YBi2SbS6 (Cm), nanosheet, 1 monolayer by HSE06@PBE (remark: doubtful) => electron affinity 4.6 eV
MoSeS (Pm), sheet, 2 layers by LDA+SOC (remark: doubtful) => electron affinity 4.4 eV
Ga2S2Se (Imm2), (100) surface, 7.5 Å film by LDA => electron affinity 4.1 eV
PbS, nanosheet by SCAN => electron affinity 2.9 eV